Computed values

According to r2SCAN + harmonic transition-state theory, V_O defect in the interface region of a-SiO2 on a-InGaZnO4, interface model 2 (0.4 Å into the amorphous SiO2 from interface 1, total charge +1, reaction: H in the O vacancy → the vacancy + H on a nearby anion) (remark: one path at one site in one model; may include a change elsewhere in the stack; only H's modes are counted; no tunnelling; not checked against measurements) has a hydrogen/deuterium rate ratio of the forward reaction at 125 °C of 2.3 and a hydrogen/deuterium rate ratio of the forward reaction at 400 °C of 1.7.